Calculated properties

Task: estimate the LDA result for layered hexagonal (held flat) Al0.67Sc0.33N with La on 2.08% of the cation sites (stress-free, one quasi-random Al31Sc16LaN48 cell) (remark: not checked against measurements).
Answer: ΔE relative to wurtzite 58.2 meV per formula unit

Task: estimate the LDA result for rock salt Zn0.67Mg0.33O with uncompensated vacancies on 6.25% of the O sites (stress-free, one quasi-random Zn32Mg16O45 cell) (remark: the same calculation in r2SCAN+rVV10 missed its lab check).
Answer: ΔE relative to wurtzite 79.7 meV per formula unit

Q: What does PBEsol give for rs-Al$_{0.67}$Sc$_{0.33}$N with 25 cation% Ga (stress-free, one quasi-random Al20Sc16Ga12N48 cell) (remark: the same calculation in r2SCAN+rVV10 missed its lab check)?
A: The ΔE relative to wurtzite is 151.2 meV per formula unit.

Q: What does LDA give for ZB GaN containing 8.33% zinc and 4.17% tantalum (cation basis) (stress-free, one quasi-random Ga42Zn4Ta2N48 cell) (remark: not checked against measurements)?
A: The ΔE relative to wurtzite is 44.2 meV per formula unit.

Q: What does LDA give for layered hexagonal AlN co-doped with 25 cat% Ca and 25 cat% Ti, held flat (stress-free, one quasi-random Al24Ca12Ti12N48 cell) (remark: not checked against measurements)?
A: The ΔE relative to wurtzite is 83.8 meV per formula unit.

Task: estimate the r2SCAN result for layered hexagonal Al$_{0.75}$Sc$_{0.25}$N co-doped with 2.08 cat% Ca and 2.08 cat% Zr, held flat (stress-free, one quasi-random Al34Sc12ZrCaN48 cell) (remark: not checked against measurements).
Answer: ΔE relative to wurtzite 124.3 meV per formula unit

Task: estimate the r2SCAN result for ZB AlN containing 4.17% magnesium and 4.17% zirconium (cation basis) (stress-free, one quasi-random Al44Mg2Zr2N48 cell) (remark: not checked against measurements).
Answer: ΔE relative to wurtzite 66.6 meV per formula unit

Task: estimate the HSE06 on r2SCAN+rVV10 geometries result for NaCl-type GaN with O substituting 12.5% of the anions, charge-balanced by vacancies on 4.17% of the cation sites (stress-free, Ga46N42O6 cell) (remark: the same calculation in r2SCAN+rVV10 missed its lab check).
Answer: ΔE relative to wurtzite 830.4 meV per formula unit

Task: estimate the HSE06 on r2SCAN+rVV10 geometries result for cubic zinc-blende AlN with 8.33% of the cations substituted by Y (stress-free, one quasi-random Al44Y4N48 cell) (remark: not checked against measurements).
Answer: ΔE relative to wurtzite 65.7 meV per formula unit

Task: estimate the HSE06 on r2SCAN+rVV10 geometries result for rock salt Ga0.75Sc0.25N with B on 8.33% of the cation sites (stress-free, one quasi-random Ga32Sc12B4N48 cell) (remark: the same calculation in r2SCAN+rVV10 missed its lab check).
Answer: ΔE relative to wurtzite 475.0 meV per formula unit

Q: What does r2SCAN+rVV10 give for layered hexagonal AlN co-doped with 25 cat% Zn and 25 cat% Si, held flat (stress-free, one quasi-random Al24Zn12Si12N48 cell) (remark: not checked against measurements)?
A: The ΔE relative to wurtzite is 392.8 meV per formula unit.

Task: estimate the r2SCAN+rVV10 result for zinc-blende Al$_{0.67}$Sc$_{0.33}$N doped with 18.8% Ca on the cation sublattice and compensated by 6.25% vacancies on the N sublattice (stress-free, one quasi-random Al23Sc16Ca9N45 cell) (remark: not checked against measurements).
Answer: ΔE relative to wurtzite 168.7 meV per formula unit

Q: What does HSE06 on r2SCAN+rVV10 geometries give for zinc blende Al0.83Sc0.17N with compensating vacancies on 2.08% of the cation sites and compensating vacancies on 2.08% of the N sites (stress-free, one quasi-random Al39Sc8N47 cell) (remark: not checked against measurements)?
A: The ΔE relative to wurtzite is 95.7 meV per formula unit.

Task: estimate the HSE06 on r2SCAN+rVV10 geometries result for zinc blende GaN with Zn on 16.7% of the cation sites and Hf on 16.7% of the cation sites (stress-free, one quasi-random Ga32Zn8Hf8N48 cell) (remark: not checked against measurements).
Answer: ΔE relative to wurtzite 17.0 meV per formula unit

Task: estimate the LDA result for ZB AlN containing 12.5% calcium and 12.5% zirconium (cation basis) (stress-free, one quasi-random Al36Ca6Zr6N48 cell) (remark: not checked against measurements).
Answer: ΔE relative to wurtzite 75.1 meV per formula unit

Task: estimate the r2SCAN result for Al$_{0.83}$Sc$_{0.17}$N in the flat-layer P6_3/mmc-type hexagonal structure (planarity imposed), 16.7% of cation sites occupied by Gd (stress-free, one quasi-random Al32Sc8Gd8N48 cell) (remark: not checked against measurements).
Answer: ΔE relative to wurtzite 183.8 meV per formula unit